Compound & Symmetry & Method & E$_{surf}$ [J m-2] \\
\hline
TiNb$_{3}$Re$_{2}$B$_{4}$ (201) & Cmcm, orthorhombic & r2SCAN & 3.59 \\